DFT results

At the PBEsol level, the (001) surface of Zn2Al3 in C2/m (11.9 Å film) shows a workfunction of 4.3 eV.

At the PBE level, a (0 1 0)-oriented surface of ScMnAu4 intermetallic in No. 12 (film thickness 5.4 Å) shows a workfunction of 4.2 eV.

At the PBEsol level, the (010) surface of IrCuGe2 in Pnnm (13.1 Å film) shows a workfunction of 4.5 eV.

At the PBEsol level, a (1 0 0)-oriented Pt2GeSi surface in No. 31 (film thickness 5.4 Å) shows a workfunction of 4.8 eV.

At the PBEsol level, a (11-20)-oriented surface of tantalum tungsten nitride (TaWN2) in No. 187 (film thickness 5.8 Å) shows a workfunction of 4.6 eV.

At the PBEsol level, a (0 1 0)-oriented surface of Ta2NbWMo2 intermetallic in No. 35 (film thickness 6.9 Å) shows a workfunction of 4.8 eV.

At the PBE level, a (1 0 0)-oriented surface of zirconium titanium nitride (Zr3Ti2N5) in No. 12 (film thickness 14.2 Å) shows a workfunction of 2.8 eV.

At the PBE level, a thin (001)-oriented layer of W2Mo intermetallic (about 14 Å thick, with niobium in place of the outermost tungsten) shows a workfunction of 3.9 eV.